DFT results

Calculations on the dication [Hg(C2H3N3)(H2O)5]²⁺ in water (octahedral, singlet, ligand bound by 1 ring N, protonated at ring N; ligand, in any protonation state: 1,2,4-triazole) with B3LYP-D4/C-PCM with 12 explicit outer waters yield a mean bond length from Hg to the ligand's ring N of 2.184 Å, a mean bond length from Hg to water of 2.521 Å, a number of hydrogen bonds donated to the outer waters of 10 and a number of hydrogen bonds accepted from the outer waters of 5.